[r²SCAN] h-BN (P63/mmc), C on B's site next to Mg on B's site, at the measured lattice, charge 0 (remark: such values missed their lab check, which had only other elements): initial-state B 1s binding-energy shift from the perfect crystal (one atom 2.2 Å from the defect's centre) = 0.06 eV, initial-state B 1s binding-energy shift from the perfect crystal (one atom 2.3 Å from the defect's centre) = -0.47 eV, initial-state B 1s binding-energy shift from the perfect crystal (one atom 3.0 Å from the defect's centre) = -0.95 eV, initial-state B 1s binding-energy shift from the perfect crystal (one atom 3.1 Å from the defect's centre) = -0.94 eV, initial-state B 1s binding-energy shift from the perfect crystal (one atom 3.4 Å from the defect's centre) = -1.07 eV, initial-state B 1s binding-energy shift from the perfect crystal (one atom 3.7 Å from the defect's centre, the lower in value of 2 sorts there) = 0.37 eV